First-principles data

anatase-structured TiO2, biaxially strained (101) film, ε = +0.5%, space group C2/m; G0W0@PBEsol on r2SCAN+rVV10 geometries (remark: not checked against measurements); theoretical bandgap energy 3.87 eV